Simulation summary

Within DFT (PBEsol), Bi2Se [P-3m1] (+2.4% biaxial strain in the (10-10) plane) is found to have a lattice constant c of 24.56 Å, a density of 8.951 g/cm³, a mean distance to the nearest neighbour of 3.012 Å, a shortest distance from Se to its first shell of neighbours of 2.920 Å, a longest distance from Se to its first shell of neighbours of 3.279 Å and a strain normal to the (10-10) plane of -2.509 %.
Pb2ZrTiO6 [Amm2] (-1.5% biaxial strain in the (001) plane) was studied in DFT (PBE) (remark: doubtful), where its lattice constant c equals 9.473 Å.
Within DFT (PBE), rhombohedral Zr2PtNiSn2 [R3m] (uniaxial strain ∥ [1-100]: +1.5%) is found to have a lattice constant c of 21.70 Å, a density of 8.935 g/cm³, a mean distance to the nearest neighbour of 2.680 Å, a shortest distance from Ni to its first shell of neighbours of 2.642 Å, a longest distance from Ni to its first shell of neighbours of 2.746 Å and a mean transverse strain of -0.409 %.
tetragonal Ba3SnTi2O9 [P4/mmm] ((100)-plane biaxial strain: +1%) was studied in DFT (PBE), where its lattice constant c equals 12.31 Å, its density equals 6.229 g/cm³, its mean distance to the nearest neighbour equals 2.185 Å, its shortest distance from Sn to its first shell of neighbours equals 2.025 Å, its longest distance from Sn to its first shell of neighbours equals 2.159 Å and its strain normal to the (100) plane equals -0.677 %.